tmeda adsorbed on Co/Si-terminated CoSi2(110), tmeda: tetramethylethylenediamine by rev-vdW-DF2 => minimum adsorbate–surface N–Co distance 2.28 Å, longest C–N bond in the adsorbed species 1.50 Å, C–C bond length in the adsorbate 1.53 Å